Simulation summary

Compound; Space group; System; Theory; Remark; Result
monoclinic HfO2; P21/c; Mg on Hf's site next to S on O's site, charge -2, on the O site with 3 Hf at 2.04 to 2.14 Å; r2SCAN; "such values missed their lab check, which had only other elements; the frozen core may make Hf's shifts 10 to 20% too large"; "initial-state chemical shift of the Hf 4f binding energy with respect to the defect-free host, averaged over 2 atoms located 3.1 Å from the center of the defect -0.46 eV; initial-state Hf 4f BE shift vs. pristine bulk (one atom, 3.2 Å from defect center) -0.45 eV; initial-state Hf 4f BE shift vs. pristine bulk (one atom, 3.4 Å from defect center) -0.43 eV; initial-state Hf 4f BE shift vs. pristine bulk (one atom, 3.9 Å from defect center) -0.53 eV"
reaction iPr-dad* → CH3CH(CH3)NCHCHNC(CH3)CH3* + H* on Ni/Si-terminated NiSi(010) (axes b < a < c); -; iPr-dad: 1,4-diisopropyl-1,4-diazabutadiene; optB88-vdW//rev-vdW-DF2; not checked against measurements; ΔE of reaction with adsorbates at infinite separation -0.14 eV
α-cristobalite SiO2(101) slab bearing 4.9 single silanols (≡Si-OH) per square nanometer of surface; -; "band of the bend of OH bonded to Si (mixed with the C-C stretch of CH3 bonded to C; the lower in wavenumber of 2 such; 2 modes per cell) at the reacting site after the step O-SiMe3* + SiH2(NEt2)2 → O-SiH2(NEt2)* + SiMe3(NEt2) (earlier: SiMe3(NMe2) binds at O-H and loses NMe2 as HNMe2), simulation cell of 1.6 nm²"; PBEsol; "not checked against measurements; the product may have lower forms; rough, from few k-points"; integrated IR absorption intensity per cell, summed over both in-plane polarisations 54 km/mol
H2O* → OH* + H* step on the (0001) facet of Ru precovered with 1.3 COD per nm²; -; 1.59 nm² cell, cod: 1,5-cyclooctadiene; optB88-vdW//rev-vdW-DF2; the same calculation in rev-vdW-DF2 missed its lab check on clean surfaces' barriers; "transition-state energy relative to the adsorbed reactant 0.74 eV; reverse reaction barrier with respect to separately adsorbed products 1.22 eV"
the reaction CCHCHCCHC* → CCHCHC* + CHC* on Rh(111) precovered with 4.0 CO per nm²; -; 1.01 nm² cell; RPBE//rev-vdW-DF2; not checked against measurements; ΔE of reaction with adsorbates at infinite separation 0.32 eV
c-silicon; -; substitutional Bi impurity paired with an interstitial Cl atom (Bi_Si–Cl_i), total magnetic moment 1 μB for q = +1 and 0 μB for q = 0; HISS; "it has rearranged away from the named sites; one charge is never the lowest (negative U); the pair isn't bound at some charges; such barriers missed their lab check, and real ones can be far lower"; "Marcus barrier for electron capture in charge state +1 0.58 eV; Marcus barrier for hole capture in charge state 0 0.41 eV"
HfZrO4 (HZO); Pc; substitutional Pt impurity at the Hf site (Pt_Hf), polar orthorhombic phase, Hf and Zr in alternate (001) planes, charge +1, spin 1/2, about C1 symmetry, nucleus: Zr with 7 O at 2.01 to 2.38 Å, 2.38 Å from the atom with the most spin; HSE06; -; "net spin within the atom's Voronoi cell -0.006 electrons; s contribution to the site's PAW-sphere spin magnetisation -0.001 electrons; atomic d spin population ρ_d (PAW sphere) -0.004 electrons"
wurtzite aluminum nitride; P6_3mc; substitutional Zn impurity at the Al site paired with a substitutional Zr impurity at the Al site (Zn_Al–Zr_Al), charge +1, spin 1/2, about Cs symmetry, nucleus: Zn with 4 N at 1.96 to 2.18 Å, part of the defect, 2.18 Å from the atom with the most spin; PBEsol on HSE06 geometries; the isotropic part lacks core polarization; "isotropic hyperfine coupling constant of ⁶⁷Zn -20.1 MHz; ⁶⁷Zn anisotropic hyperfine constant b (A∥ = a + 2b) 8.35 MHz"
wurtzite gallium nitride; P6_3mc; substitutional Al impurity at the Ga site paired with the Ga vacancy (Al_Ga–V_Ga), charge -3, C1 symmetry, local vibrational mode: the highest of 5 found about its light atoms, mainly a stretch of N-Al; PBEsol at r²SCAN's lattice; -; harmonic vibrational frequency 836 cm-1
gaseous CaF; -; name: calcium monofluoride; binary-encounter-Bethe (BEB) theory on G0W0 levels//ωB97X-D3(BJ); not checked against measurements; electron energy at the ionization cross section maximum 48 eV
a-Si2N2O with 1.7 NH2/nm², 3.4 OH/nm² and 3.4 NH/nm²; -; "Cl atom (bonded to Zr; one of 4 alike) of intact adsorbed ZrCl4, adsorbate coverage of 0.85 per nm²"; r²SCAN ΔSCF on r²SCAN+rVV10 geometries; "not checked against measurements; one small patch, and a learned potential made the glass; the surface is metastable, as it has a lower form"; "chemical shift ΔE_b of the chlorine 2p3/2 binding energy relative to chlorine bonded to zirconium in ZrCl4 vapour -2.37 eV; ΔBE_initial(Cl 2p3/2) vs. Cl bonded to Zr in ZrCl4(g) -1.50 eV; final-state contribution to the Cl 2p3/2 core-level shift relative to Cl bonded to Zr in gas-phase ZrCl4 -0.87 eV"
Al-site La near the a-Al2O3/a-InGa3Zn2O8 interface; -; site in the amorphous InGa3Zn2O8 film, 0.4 Å off interface 1, CN = 5 (O); HSE06; one site in one model; "net spin polarization N↑ − N↓ in charge state +1 1 μB; d_min of the La atom (bond to O, q = +1) 2.251 angstrom; IAO charge of the La atom, charge state +1 1.14 e; Hirshfeld spin moment of the O atom carrying the most spin, charge state +1 0.57 μB"
bare InN(10-10) surface; -; "reaction NH3(g) → NH2* + H* (dissociative adsorption; NH2 goes to the In atom and H to the N atom) at two top atoms that face each other across a trough (bare In and bare N), surface supercell of 1.61 nm²"; rev-vdW-DF2//r²SCAN+rVV10; r2SCAN+rVV10 missed its lab check on barriers; "activation barrier relative to the adsorbed state 0.13 eV; apparent activation energy (TS relative to the separated reactants) -1.20 eV; E_a,rev 0.29 eV"
amorphous InGaZnO4 slab bearing 6.9 OH per square nanometer of surface; -; band of the O-H stretch of hydrogen-bonded OH bonded to Al and In (one mode per cell) at the reacting site before the step O-H* + O-AlCl2* → (O)2AlCl* + HCl (earlier: AlCl3 monomer binds at O-H and loses Cl as HCl), simulation cell of 1.2 nm²; rev-vdW-DF2; "one small patch, and a learned potential made the glass; other bonds also changed, which the equation doesn't show"; average bond length for the stretching mode 1.012 angstrom
baddeleyite (zirconia); -; substitutional Ga impurity at the Zr site (Ga_Zr), charge +1, spin 1, about C1 symmetry, nucleus: O with 3 Zr at 2.08 to 2.18 Å and 1 O at 2.32 Å, 5.13 Å from the atom with the most spin; HSE06; a lower, rearranged state exists; "a_iso(¹⁷O) -20.4 MHz; electron–nuclear dipolar coupling constant T for ¹⁷O (A∥ = A_iso + 2T) -19.9 MHz; ¹⁷O C_Q -3.39 MHz; EFG asymmetry (V_xx − V_yy)/V_zz 0.33; net spin within the atom's Voronoi cell 0.240 electrons; s contribution to the site's PAW-sphere spin magnetisation 0.007 electrons"
hydroxyl-covered (0001) face of alpha-Al2O3 with 15.3 bridged OH groups/nm²; -; "band of the Si-O stretch of O bonded to two Al and Si (mixed with the bend of OH bonded to two Al; skeletal bend at Si bonded to three C and O; one mode per cell) at the reacting site before the step O-SiMe3* + Al2Me6 → O-Al2Me5* + SiMe4 (earlier: SiMe3(NMe2) binds at O-H and loses NMe2 as HNMe2), simulation cell of 1.4 nm²"; PBEsol; not checked against measurements; integrated IR absorption intensity per cell, polarised along the surface normal 91 km/mol